With PBEsol + harmonic transition-state theory on rescaled r2SCAN geometries and vibrations, we obtain for an additional O atom in a-Mo₂C (averaged over structural models, excluding tunneling) (remark: not checked against measurements; for H in metallic glasses such barriers are mostly above the measured ones; a learned potential made the glass; may be off by several orders of magnitude) a log₁₀ D (D in m²/s) at 25 °C of -48.2, a log₁₀ D (D in m²/s) at 100 °C of -39.8 and a log₁₀ D (D in m²/s) at 400 °C of -25.1.
Calculations on an extra H atom in amorphous Ti35Si22N43 (mean over cells, no tunneling) with r2SCAN + harmonic transition-state theory (remark: not checked against measurements; for H in metallic glasses such barriers are mostly above the measured ones; a learned potential made the glass; may be off by several orders of magnitude) yield a log₁₀ D (D in m²/s) at 25 °C of -29.9, a log₁₀ D (D in m²/s) at 100 °C of -25.1 and a log₁₀ D (D in m²/s) at 400 °C of -16.6.
With RPBE + harmonic transition-state theory on rescaled r2SCAN geometries and vibrations, we obtain for interstitial carbon (Cᵢ) diffusion in AlNi (Pm3̄m, cubic) (remark: not checked against measurements) a log10 of the diffusion coefficient in m²/s at 100 °C of -11.6, a log10 of the diffusion coefficient in m²/s at 400 °C of -9.5, a log10 of the diffusion coefficient in m²/s at 800 °C of -8.4, an Arrhenius activation energy Ea of diffusion at 400 °C of 0.37 eV and a log₁₀[D₀/(m² s⁻¹)] at 400 °C of -6.7.
Calculations on interstitial oxygen (Oᵢ) diffusion in B₂Ti (P6/mmm, hexagonal) (along [001], the slowest diffusion direction) with r2SCAN + harmonic transition-state theory (remark: not checked against measurements; most of the impurity would be trapped at vacancies, so a measured diffusivity would be lower) yield a log10 of the diffusion coefficient in m²/s at 100 °C of -19.7, a log10 of the diffusion coefficient in m²/s at 400 °C of -13.4, a log10 of the diffusion coefficient in m²/s at 800 °C of -10.5, an Arrhenius activation energy Ea of diffusion at 400 °C of 1.04 eV and a log₁₀[D₀/(m² s⁻¹)] at 400 °C of -5.6.
Calculations on interstitial oxygen (Oᵢ) diffusion in Ru (P6₃/mmc, hexagonal) (along the slowest direction, in the (001) plane) with r2SCAN+rVV10 + harmonic transition-state theory on rescaled r2SCAN geometries and vibrations (remark: the same calculation in r2SCAN missed its lab check on diffusivities; reaching this path from the most stable site may cost more) yield a log10 of the diffusion coefficient in m²/s at 100 °C of -25.7, a log10 of the diffusion coefficient in m²/s at 400 °C of -17.0, a log10 of the diffusion coefficient in m²/s at 800 °C of -13.0, an Arrhenius activation energy Ea of diffusion at 400 °C of 1.45 eV and a log₁₀[D₀/(m² s⁻¹)] at 400 °C of -6.2.
With r2SCAN+rVV10 + harmonic transition-state theory on rescaled r2SCAN geometries and vibrations, we obtain for interstitial hydrogen (Hᵢ) diffusion in Os (P6₃/mmc, hexagonal) (without tunneling correction, fastest diffusion direction [001]) (remark: the same calculation in r2SCAN missed its lab check on activation energies) a log10 of the diffusion coefficient in m²/s at 100 °C of -13.3, a log10 of the diffusion coefficient in m²/s at 400 °C of -10.2, a log10 of the diffusion coefficient in m²/s at 800 °C of -8.8, an Arrhenius activation energy Ea of diffusion at 400 °C of 0.52 eV and a log₁₀[D₀/(m² s⁻¹)] at 400 °C of -6.3.
Calculations on interstitial boron (Bᵢ) diffusion in SiTi (Pnma, orthorhombic) (along [010], the fastest diffusion direction) with RPBE + harmonic transition-state theory on rescaled r2SCAN geometries and vibrations (remark: not checked against measurements; most of the impurity would be trapped at vacancies, so a measured diffusivity would be lower) yield a log10 of the diffusion coefficient in m²/s at 100 °C of -29.0, a log10 of the diffusion coefficient in m²/s at 400 °C of -19.0, a log10 of the diffusion coefficient in m²/s at 800 °C of -14.3, an Arrhenius activation energy Ea of diffusion at 400 °C of 1.68 eV and a log₁₀[D₀/(m² s⁻¹)] at 400 °C of -6.4.
With r2SCAN + harmonic transition-state theory, we obtain for interstitial helium (Heᵢ) diffusion in NTa (P6̄m2, hexagonal) (along [001], the fastest diffusion direction) (remark: not checked against measurements; most of the impurity would be trapped at vacancies, so a measured diffusivity would be lower) a log10 of the diffusion coefficient in m²/s at 100 °C of -20.0, a log10 of the diffusion coefficient in m²/s at 400 °C of -13.8, a log10 of the diffusion coefficient in m²/s at 800 °C of -10.8, an Arrhenius activation energy Ea of diffusion at 400 °C of 1.04 eV and a log₁₀[D₀/(m² s⁻¹)] at 400 °C of -6.0.